First-principles data

compound; space group; theory; average volume per atom [Å³/atom]
cubic Cs₂SrCdCl₆; Fm3̄m; DFT (PBEsol); 31.5